First-principles data

formula & symmetry & system & theory & remark & result \\
\hline
tetragonal Ca$_{3}$MgCu$_{2}$ & P4/mmm, tetragonal & ε$_{biax}$ = -0.5% in the (100) plane & DFT-LDA & - & density of states N(E) averaged over approximately E$_{F}$ ± 0.2 eV 0.809 states/eV per atom; E$_{strained}$ − E$_{unstrained}$ 0.242 meV atom⁻¹; average in-plane stress (σ$_{xx}$ + σ$_{yy}$)/2 (tensile > 0) -0.329 GPa \\
orthorhombic Zr$_{2}$TeSe & Imma, orthorhombic & - & PET-OMat-S (machine-learned potential) & doubtful: it includes the strain energy of another functional's geometry & E$_{mix}$ (ref. ZrTe and ZrSe, both P4/nmm) 12.04 meV atom⁻¹ \\
trigonal Ba$_{3}$OTe$_{2}$ & P$\bar{3}$m1, trigonal & - & MACE-MPA-0 (machine-learned potential) & - & frequency of the lowest Γ-point optical mode (negative values denote imaginary frequencies) -73.96 cm⁻¹ \\
WSSe & R3m & - & SevenNet-0+D3(BJ) (machine-learned potential) & - & volume 18.5 Å3/atom \\
CdHg4Zn3Te8 & R3m & - & r2SCAN meta-GGA & - & frequency of the lowest Γ-point optical mode (negative values denote imaginary frequencies) 13.61 cm⁻¹; direction-averaged lattice contribution to the thermal conductivity at 300 K 1.140 W/(m K); lattice thermal conductivity perpendicular to the c axis at 300 K 1.250 W/(m K); c-axis lattice thermal conductivity at 300 K 0.918 W/(m K); Tr(κ$_{L}$)/3 at 300 K with zero isotopic mass variance 1.148 W/(m K) \\
CrB3 & R-3m & - & r2SCAN meta-GGA & - & ρ$_{calc}$ 4.449 g/cm^3; mean NN distance 1.825 Å; a-axis lattice constant 5.120 Å; unit-cell edge length c 8.327 Å; mean bond length between the Cr site and its 12 nearest neighbours 2.200 Å \\
tetragonal Ca$_{4}$AsSbO & I4mm, tetragonal & +1.6% (100) biaxial strain, out-of-plane dimension fixed & DFT (PBEsol) & - & E$_{strained}$ − E$_{unstrained}$ 4.391 meV atom⁻¹; average in-plane stress (σ$_{xx}$ + σ$_{yy}$)/2 (tensile > 0) 1.892 GPa \\
ZnMg3S3Se & R3m & on the lattice of CdMg3S3Se & r2SCAN meta-GGA & without LO-TO splitting & highest phonon wavenumber at q = 0 (without LO–TO splitting) 371 cm⁻¹ \\